Simulation summary

Calculations on a surface Zr atom (bonded to 6 O, and to N of the adsorbate; 0.8 Å below the adsorbate-free surface's top heavy atom) beside intact adsorbed SiMe3(NMe2) on clean m-ZrO2(-111) (at a coverage of 0.75/nm²) with PBEsol ΔSCF on r2SCAN+rVV10 geometries (remark: its lab check passed, but had no case like this; its calibration, in a metal, may not carry over; less sure for a transition metal in a compound) yield a BE(Zr 3d5/2) relative to E_vac of the surface prior to adsorption (single-line experimental calibration) of 186.30 eV.